First-principles data

We ran r2SCAN on monoclinic Tl3Mn2PaS6 (#12) and found that its mean Bader basin volume (Tl) is 28.4 Å³, its mean Bader basin volume (Mn) is 11.9 Å³, its mean Bader basin volume (Pa) is 18.5 Å³ and its mean Bader basin volume (S) is 26.4 Å³.
We ran r2SCAN+rVV10 on triclinic Sr5Mo2P7 (#2) and found that its mean Bader basin volume (Sr) is 20.1 Å³, its mean Bader basin volume (Mo) is 16.9 Å³ and its mean Bader basin volume (P) is 34.0 Å³.
We ran r2SCAN on tetragonal Sr2Rh4Sn3As (#115) and found that its mean Bader basin volume (Sr) is 18.6 Å³, its mean Bader basin volume (Rh) is 22.7 Å³, its mean Bader basin volume (Sn) is 21.8 Å³ and its mean Bader basin volume (As) is 21.1 Å³.
We ran r2SCAN on orthorhombic BaNi2Si (#59) and found that its mean Bader basin volume (Ba) is 28.0 Å³, its mean Bader basin volume (Ni) is 16.1 Å³ and its mean Bader basin volume (Si) is 18.8 Å³.
When orthorhombic TaO2Cl (#63) is calculated with r2SCAN+rVV10, the mean Bader basin volume (Ta) is 9.4 Å³, the mean Bader basin volume (O) is 12.9 Å³ and the mean Bader basin volume (Cl) is 27.8 Å³.
We ran r2SCAN on hexagonal Y3C2Bi (#194) and found that its mean Bader basin volume (Y) is 15.4 Å³, its mean Bader basin volume (C) is 20.4 Å³ and its mean Bader basin volume (Bi) is 39.4 Å³.
When rhombohedral CsBe2UCl8 (#148) is calculated with r2SCAN+U, the mean Bader basin volume (Cs) is 38.9 Å³, the mean Bader basin volume (Be) is 1.8 Å³, the mean Bader basin volume (U) is 22.1 Å³ and the mean Bader basin volume (Cl) is 33.1 Å³.
When monoclinic Tl4VCl7 (#12) is calculated with r2SCAN+U+rVV10, the mean Bader basin volume (Tl) is 30.4 Å³, the mean Bader basin volume (V) is 9.4 Å³ and the mean Bader basin volume (Cl) is 30.0 Å³.
We ran r2SCAN on hexagonal Sc2Ni4P3 (#189) and found that its mean Bader basin volume (Sc) is 10.1 Å³, its mean Bader basin volume (Ni) is 11.8 Å³ and its mean Bader basin volume (P) is 16.4 Å³.
When SrZnCl4 (I41/a) is calculated with r2SCAN+rVV10, the mean Bader basin volume (Sr) is 18.3 Å³, the mean Bader basin volume (Zn) is 11.7 Å³ and the mean Bader basin volume (Cl) is 29.8 Å³.
We ran r2SCAN+rVV10 on monoclinic Tl3Bi2I9 (#14) and found that its mean Bader basin volume (Tl) is 32.1 Å³, its mean Bader basin volume (Bi) is 24.7 Å³ and its mean Bader basin volume (I) is 47.7 Å³.
We ran r2SCAN on monoclinic Hf4Co2AsP (#6) and found that its mean Bader basin volume (Hf) is 14.2 Å³, its mean Bader basin volume (Co) is 17.4 Å³, its mean Bader basin volume (As) is 21.1 Å³ and its mean Bader basin volume (P) is 19.8 Å³.